{"formula": "Ga5PAs2Sb2", "sg": "R3m", "case": "(11-20) surface, 8.2 Å film", "xc": "HSE03", "E_vac − E_CBM [eV]": 3.79}
{"formula": "cinnabar (HgS)", "sg": "P3221", "case": "(10-10) surface, 11.9 Å film", "xc": "LDA", "E_vac − E_CBM [eV]": 4.72}
{"formula": "TiZr2S6", "case": "two-dimensional structure", "xc": "HSE06", "E_vac − E_CBM [eV]": 5.27}
{"formula": "BiSb3Te6", "sg": "Pm", "case": "two-dimensional structure, 2-layer stack", "xc": "r2SCAN+D4", "E_vac − E_CBM [eV]": 4.21}